Calculations on a Sn atom occupying a Ge lattice site (SnGe) in potassium germyl (KGeH3) in P21/m (site fraction 1/6) with HSE yield a theoretical width of the largest electronic gap close to EF of 3.088 eV and a theoretical highest occupied to lowest unoccupied eigenvalue gap of 3.088 eV.
Calculations on Ga2In3P3Sb2(010) surface in Cm (film 6.3 angstroms in thickness) with HSE yield an electron affinity (EA) of 4.46 eV.
With GGA-PBEsol, we obtain for Hf3O8Ti in Immm an ε∞ (isotropic average) of 5.429 and an isotropically averaged refractive index n(λ → ∞) of 2.330.
Calculations on a W atom occupying a Mo lattice site (WMo) (site 2 of 2) in HfMo2N6Nb3 in P3m1 (site fraction 1/8) with r²SCAN yield a density of electronic states g(E) within roughly 0.4 eV on either side of the Fermi level of 0.380 states/eV per atom.
With M06-2X, we obtain for Ba5Nb4O15 in P-3m1 a theoretical width of the largest electronic gap close to EF of 7.304 eV and a theoretical highest occupied to lowest unoccupied eigenvalue gap of 7.304 eV. Measurements on it find a band gap of 3.85 eV (layered perovskite).
Calculations on Cu2PdPt in Fm-3m with PET-OMat-S (machine-learned potential) yield a minimum optical phonon frequency ω_min at the Γ point (imaginary modes negative) of 128.9 cm⁻¹.
With GGA-PBEsol, we obtain for Au2KTe2Tl(11-20) surface in P-3m1 (film 7.0 angstroms in thickness) a VBM depth below vacuum of 4.41 eV.
Calculations on a (001) slab of CdF6Hf (with a thickness of about 8 Å) with optPBE-vdW yield an electron affinity (EA) of 4.81 eV.
With HSE, we obtain for Nb2O3 in R-3 a theoretical bandgap of 0.58 eV.
With GGA-PBEsol, we obtain for Co4Ni2PdPt in Pm a volume of 11.8 Å^3/atom.
With PET-OMat-S (machine-learned potential), we obtain for GeN2SiV4 in P-6m2 an incompressibility of 189 GPa.
With r²SCAN, we obtain for a Fe atom occupying a Mn lattice site (FeMn) in Ag3MnSe4 in I-42m (site fraction 1/4) a density of electronic states g(E) within roughly 0.4 eV on either side of the Fermi level of 0.577 states/eV per atom, a spin polarization near EF of 41.62 %, a total magnetization of the cell of 9.478 μB and a largest single-site spin moment (m_max) of 3.492 μB.
Calculations on TaCo3 in I4/mmm with PBEsol+DMFT yield a largest long-lived d-shell local moment in the paramagnetic state of 0.446 μB and a largest instantaneous d-shell magnetic moment of 1.487 μB.
With GGA-PBEsol, we obtain for the neutral Se vacancy (VSe) (next to 1 Pt and 2 Sn) in a sheet of PtS2Se2Sn (36-atom host supercell) (remark: doubtful) a VBM depth below vacuum of 5.37 eV.
With MACE-MPA-0 (machine-learned potential), we obtain for As2GaPd7 in I4/mmm (remark: without LO-TO splitting) an ω_max(Γ) of 209 cm⁻¹.
Calculations on MgN2Zn2(11-20) surface in P-3m1 (film 6.6 angstroms in thickness) with HISS yield a theoretical min. direct gap of 2.477 eV.
With LDA (VWN), we obtain for a (001) film of Sr3Rh4Zn2 (about 8 Å thick (on the ordered crystal's own axes), with Pt for the outermost Rh) (remark: doubtful) a density of electronic states g(E) within roughly 0.2 eV on either side of the Fermi level of 0.698 states/eV per atom.
Calculations on Al5Ti6W in Cmmm with GGA-PBEsol yield a formation energy from the elements of -0.33 eV atom⁻¹.
With HSE, we obtain for a neutral interstitial O atom (O_i) in Nb4NiP in P4/mcc (24-atom host supercell) a density of electronic states g(E) within roughly 0.4 eV on either side of the Fermi level of 0.553 states/eV per atom.
Calculations on Mg2Ni3P in P63/mmc with PBEsol+DMFT yield a largest long-lived d-shell local moment in the paramagnetic state of 0.069 μB, a largest instantaneous d-shell magnetic moment of 0.951 μB and a mass enhancement m*/m of 1.295.
With WC, we obtain for a Re atom occupying a Pd lattice site (RePd) in InPd3 in Pm-3m (site fraction 1/24) a density of electronic states g(E) within roughly 0.4 eV on either side of the Fermi level of 0.676 states/eV per atom.
Calculations on CdPb2S3(100) surface in Imm2 (film 4.2 angstroms in thickness) with r²SCAN yield a surface energy of 0.24 J m⁻².
With HSE06+D3(BJ), we obtain for a Si atom occupying a Bi lattice site (SiBi) in Bi2Ge3O9 in P63/m (site fraction 1/4) a theoretical width of the largest electronic gap close to EF of 2.850 eV, a theoretical highest occupied to lowest unoccupied eigenvalue gap of 2.850 eV, a total magnetization of the cell of 1 μB and a largest single-site spin moment (m_max) of 0.336 μB.
With r²SCAN+SOC, we obtain for S4ScY4(110) surface in I4/m (film 11.9 angstroms in thickness) a density of electronic states g(E) within roughly 0.2 eV on either side of the Fermi level of 0.680 states/eV per atom.
With PET-OMat-S (machine-learned potential), we obtain for Ag8AuPt2 in C2/m a minimum optical phonon frequency ω_min at the Γ point (imaginary modes negative) of 65.05 cm⁻¹.
Calculations on Sn substituting for Si (6-fold site) in ZrNi6Si4 in P-6m2 (1 in 12) with HSE yield a density of electronic states g(E) within roughly 0.4 eV on either side of the Fermi level of 0.351 states/eV per atom.
Calculations on Au6Ba2PdSi(10-10) surface in R-3m (film 7.6 angstroms in thickness) with GGA-PBEsol yield a theoretical bandgap of 0.00 eV.
Calculations on In8Sn(110) surface in I4/mmm (film 20.4 angstroms in thickness) with DFT-LDA yield a work function of 4.20 eV.
Calculations on MoTe2 in P21/m with HSE06+D3(BJ) yield a density of electronic states g(E) within roughly 0.4 eV on either side of the Fermi level of 0.181 states/eV per atom.
With r²SCAN-L, we obtain for AlGa3Ti2O10 in Cm (remark: doubtful: it includes the strain energy of another functional's geometry) an enthalpy of mixing ΔH_mix from the Cmcm end members Al2TiO5 and Ga2TiO5 of 4.116 meV per atom.
With GGA-PBEsol, we obtain for the (100) surface of CrB-type YGe in Cmcm (6.4 Å film) a density of electronic states g(E) within roughly 0.2 eV on either side of the Fermi level of 1.110 states/eV per atom.
Calculations on a nanosheet of HfPtS3Se in Pm (2 monolayers) with HSE06+D3 (remark: doubtful) yield a VBM depth below vacuum of 6.61 eV.